Computed values

CuInSiS4 in I-4, -1% biaxial strain in the (001) plane
functional: r²SCAN
average volume per atom: 21.6 Å3/atom

Sc2Cl2IBr3 in P1
functional: PET-MAD-S 1.6+D3(BJ) (machine-learned potential)
average volume per atom: 31.3 Å3/atom

Au2AgIn in I-4m2
functional: SevenNet-0 (machine-learned potential)
average volume per atom: 19.0 Å3/atom

Ti2MnFePt4 in Cmmm
functional: PET-OMat-S (machine-learned potential)
average volume per atom: 14.5 Å3/atom